First-principles data

Within r²SCAN with spin–orbit coupling, Ag2ZnGeSe4 in I-4 is found to have a VB split-off energy of 0.22 eV, a spin-splitting energy ΔE (VB) of 27 meV, a k-linear spin-splitting coefficient of the valence band of 0.39 eV Å, a CB spin splitting of 0.00 meV and a CB spin-splitting coefficient α of 0.09 eV Å.
Within r²SCAN, Ca2Ni3RhSn4 in P-4m2 is found to have a modulus of rigidity (G) of 29.1 GPa, a Young's modulus (Y) of 78.8 GPa, a Poisson ratio of 0.36, a crystal density of 6.93 g/cc, a bulk modulus of 89.8 GPa and an A_U of 0.38.
C2Ca2Mn2N in C2/m, No. 12 was studied in r²SCAN, where its Ca-site V_zz equals 2.62 ×10²¹ V/m², its (V_xx − V_yy)/V_zz at the Ca site equals 0.61, its magnitude of e²qQ/h at the Ca site equals 2.58 MHz, its frequency of the uppermost Ca NQR line equals 0.531 MHz, its Mn-site V_zz equals 4.06 ×10²¹ V/m² and its (V_xx − V_yy)/V_zz at the Mn site equals 0.33.
IrK2O2Rb in Pnnm, No. 58 was studied in r²SCAN, where its first-neighbor distance r(Ir–O) equals 1.89 angstrom, its first-neighbor distance r(K–O) equals 2.58 angstrom and its first-neighbor distance r(Rb–O) equals 3.06 angstrom.
Within r²SCAN+rVV10, Cs2PdSSe in Imm2, No. 44 is found to have a density-of-states mass of conduction electrons of 4.7 m0, a 300 K effective density of conduction-band states N_C of 2.6e+20 cm^-3, an energy difference between the first and second conduction bands of 1.84 eV, an effective mass of a hole (m*_h) of 1.2 m0, a m_dh* of 1.3 m0 and a N_v at room temperature of 3.5e+19 cm^-3.
BiScSe2 in R-3m, No. 166 was studied in r²SCAN+rVV10, where its average QTAIM charge of Bi equals 0.45 e, its average QTAIM charge of Sc equals 1.78 e and its average QTAIM charge of Se equals -1.11 e.
S3ScSnTl in Cmcm, No. 63 was studied in r²SCAN+rVV10 shifted to the HSE06 gap, where its refractive index n (λ → ∞) equals 2.97, its electronic contribution to the dielectric constant equals 8.82, its real part of the complex refractive index at 589 nm equals 3.21, its Δn (long-wavelength limit) equals 0.139, its Δn at 589 nm equals 0.019 and its E_onset (direct absorption, α = 1/μm) equals 1.66 eV.
Within r²SCAN, Cu2MgO4 in Pbcm is found to have a valence-band separation E_v1 − E_v2 of 0.00 eV.
C6CoCs2N6Rb in P2_1/c, No. 14 was studied in r²SCAN, where its electron effective mass at 4° from the a axis equals 41 m0.
Within r²SCAN+rVV10, La2ZnSnSe5 in Cmc21 is found to have a Zn-site V_zz of 4.19 ×10²¹ V/m², a (V_xx − V_yy)/V_zz at the Zn site of 0.06, a magnitude of e²qQ/h at the Zn site of 12.4 MHz, a frequency of the uppermost Zn NQR line of 3.71 MHz, a Sn-site V_zz of -1.74 ×10²¹ V/m² and a (V_xx − V_yy)/V_zz at the Sn site of 0.02.
Within r²SCAN, BaH6Ni in R-3m, No. 166 is found to have a theoretical VBM–CBM gap of 2.63 eV.
Within r²SCAN, BiMn2Pd8 in C2/m, No. 12 is found to have a first-neighbor distance r(Mn–Pd) of 2.66 angstrom and a first-neighbor distance r(Pd–Bi) of 2.77 angstrom.
HoK2SmTe4 in P2/m, No. 10 was studied in HSE06 (remark: 4f levels left out), where its theoretical minimum direct band gap equals 1.87 eV, its theoretical electronic band gap E_g with SOC included equals 1.57 eV and its theoretical direct band gap with SOC equals 1.57 eV.
Within r²SCAN+U, LaMoO4 in I4_1/a, No. 88 is found to have an average QTAIM charge of La of 2.25 e, an average QTAIM charge of Mo of 2.54 e and an average QTAIM charge of O of -1.20 e.
CaGa2Ge2Sr2 in Immm, No. 71 was studied in r²SCAN, where its per-atom electron population of the occupied Ga(4s) states equals 1.1, its centroid of the occupied Ga 4s PDOS (E_F = 0) equals -7.09 eV, its per-atom electron population of the occupied Ga(4p) states equals 2.6, its centroid of the occupied Ga 4p PDOS (E_F = 0) equals -3.07 eV, its per-atom electron population of the occupied Ge(4s) states equals 1.5 and its centroid of the occupied Ge 4s PDOS (E_F = 0) equals -8.50 eV.
Within r²SCAN+rVV10, Ca6Sb2AsP in P21/c is found to have an electron effective mass along the b axis of 0.75 m0, an effective electron mass in the a direction of 0.83 m0 and a m_e* (⊥ ab) of 1.3 m0.
Within r²SCAN, LaNi4Zn in P-6m2, No. 187 is found to have an ε_2^inter(3 eV) of 12 and an ε_2^inter(5 eV) of 7.3.
The 121Sb Mössbauer spectrum of Y4GaSbN in Cmcm was studied in r²SCAN, where its δ(Sb) relative to InSb equals 1.82 mm/s, its Sb quadrupole interaction eQV_zz equals 3.22 mm/s, its Sb-site V_zz equals -7.35 ×10²¹ V/m² and its (V_xx − V_yy)/V_zz at the Sb site equals 0.29.
FeCoPdPt in I-4m2 was studied in r²SCAN with spin–orbit coupling, where its magnetocrystalline anisotropy constant equals 7.15 MJ/m³, its magnetic anisotropy energy (MAE) equals 1.2 meV per magnetic atom, its μ₀H_a equals 14 T, its hardness parameter κ equals 2.32, its theoretical (BH)_max equals 332 kJ/m³ and its spin-only magnetisation equals 1.29 T.
Within r²SCAN, GeLa6Ni2 in Immm, No. 71 is found to have an average atomic basin volume of lanthanum from Bader analysis of 29.0 Å3, an average atomic basin volume of nickel from Bader analysis of 22.9 Å3 and an average atomic basin volume of germanium from Bader analysis of 37.9 Å3.
Within r²SCAN, Al4Pd3Y2Zn in P-4m2, No. 115 is found to have a bare Drude plasma energy of 5.10 eV, a minimum Drude plasma frequency over polarization directions of 3.63 eV, a lowest volume plasmon energy E_p of 14.16 eV, a Q_LSP (−ε′/ε″) at 633 nm of 1.2, a solar absorptivity of the opaque material of 31 % and a luminous transmittance of a 10 nm thick film of 45 %.
Within r²SCAN, O6Sr2TeZn in C2/m, No. 12 is found to have an effective mass of holes in the b direction of 1.2 m0, a hole effective mass at 3° from the c axis of 2.3 m0 and a valence-band hole effective mass at an angle of 3° to the reciprocal axis a* of 3.4 m0.
C12H13ClO4 in P-1 was studied in r²SCAN+rVV10, where its per-atom electron population of the occupied Cl(3p) states equals 5.1 and its centroid of the occupied Cl 3p PDOS (E_VBM = 0) equals -3.24 eV.
EuGeO8P2 in C2/m, No. 12 was studied in r²SCAN, where its Eu-site V_zz equals -17.1 ×10²¹ V/m², its (V_xx − V_yy)/V_zz at the Eu site equals 0.23, its magnitude of e²qQ/h at the Eu site equals 373 MHz, its frequency of the uppermost Eu NQR line equals 111 MHz, its Ge-site V_zz equals -3.82 ×10²¹ V/m² and its (V_xx − V_yy)/V_zz at the Ge site equals 0.30.